| Formula | Space group | Case | Theory | V/N [Å³ per atom] |
|---|---|---|---|---|
| Sr2SnZrO6 | Amm2 | at 2 GPa | SevenNet-l3i5 (machine-learned potential) | 14.2 |